Calculated properties

compound	symmetry	system	theory	remark	result
tetragonal Fe2GeSi	P4/mmm, No. 123	(110) slab, film thickness 3.9 Å	LDA	-	density of states N(E) averaged over approximately E_F ± 0.2 eV 1.112 states/eV per atom; spin polarisation in the vicinity of the Fermi level -60.41 %; maximum site-projected spin moment 1.841 Bohr magnetons
monoclinic Ga3In4Sb7	Cm, No. 8	-	r2SCAN	-	lattice constant a 7.816 Å; b-axis lattice constant 4.512 Å; cell length c 25.94 Å
Al2FeMn	-	(110)-oriented slab, approximately 8 Å thick, with Ru on the outermost Fe sites	PBEsol	-	work function Φ 4.64 eV
triclinic ZrBr2I2	P-1, No. 2	neutral Zr-site vacancy, relative to the pure elements, supercell of 30 atoms	HSE06+D3(BJ)	doubtful: it includes the strain energy of another functional's geometry	ΔE_f 7.96 eV